DFT results

DFT (r2SCAN) run on monoclinic Tb2Ir2Be in C2/c, (11-1)-oriented surface finished: vacuum work function = 3.16 eV
hybrid DFT (HSE06) run on monoclinic Cs2SiS3 in C2/m finished: magnetic moment = 0.00 μB/atom
HSE06+D3 run on chalcopyrite MgSiAs2 in I-42d finished: magnetic moment = 0.00 μB/atom
DFT (r2SCAN) run on cubic ScNi3 in Pm-3m finished: magnetic moment = 0.15 μB/atom
r²SCAN+rVV10 run on Ca2BiCrO6 in Cmc21 finished: shear modulus of elasticity = 35 GPa, Young's modulus = 92 GPa
DFT-LDA run on Hf15TaC8N8 in P1 finished: formation energy = -1.58 eV per atom
DFT (r2SCAN) run on orthorhombic Cs2ZnZrSe4 in Fddd, (001)-oriented surface finished: valence band maximum below the vacuum level = 4.85 eV
hybrid DFT (HSE06) run on Sr2GaN in Cmcm finished: formation energy = -0.40 eV per atom
DFT (r2SCAN) run on BeP2 in C2/c finished: formation energy = -0.40 eV per atom
the study of doping limits (r²SCAN, against HSE06's band edges) run on monoclinic NaSi in C2/c finished: n-type doping limit below the CBM = -0.20 eV
revTPSS run on tetragonal Hf3Ge in P4_2/n finished: magnetic moment = 0.00 μB/atom
DFT (r2SCAN) run on orthorhombic Rb3Y(BO3)2 in Pnnm, neutral boron vacancy finished: net magnetic moment of the vacancy supercell relative to the pristine supercell = 1 μB
DFT (r2SCAN) run on tetragonal YPd5Se in P4/mmm finished: volume per atom = 17.3 Å³ per atom
DFT (r2SCAN) run on tetragonal YZr4Ru5 in P4/mmm finished: shear modulus of elasticity = 81 GPa, Young's modulus = 210 GPa
hybrid DFT (HSE06) run on triclinic MnBe8Si7As12P4 in P1 finished: computed VBM–CBM gap = 0.00 eV
DFT (r2SCAN) run on tetragonal MgHg3S4 in I-42m, (001)-oriented surface finished: valence band maximum below the vacuum level = 6.04 eV
DFT (r2SCAN) run on triclinic Sr7MnRu8F48 in P1 (remark: the magnetic order is undecided) finished: maximum on-site magnetic moment = 4.21 μB, saturation magnetization = 0.15 T, E(lowest non-FM order) − E(FM) = -1 meV per magnetic atom
DFT (r2SCAN) run on hexagonal CaRu6P4 in P-6m2 finished: formation energy = -0.71 eV per atom
DFT (r2SCAN) run on orthorhombic Ta3GaC in Cmcm, (001)-oriented surface finished: surface energy γ = 2.63 J m⁻²
r²SCAN+rVV10 run on orthorhombic YSBr in Pmmn finished: volume per atom = 29.1 Å³ per atom
DFT (r2SCAN) run on monoclinic Sc5SiSe5 in C2/m, neutral selenium vacancy, Se-rich finished: defect formation enthalpy ΔHf = 4.23 eV
DFT (r2SCAN) run on orthorhombic Zn2TiO4 in Imma, (110)-oriented surface finished: surface energy γ = 1.00 J m⁻²
DFT (r2SCAN) run on tetragonal NbZn2Al in P4/mmm finished: magnetic moment = 0.00 μB/atom
DFT (r2SCAN) run on Zn16TcSi15O48 in P1 (remark: the magnetic order is undecided) finished: magnetic moment = 0.04 μB/atom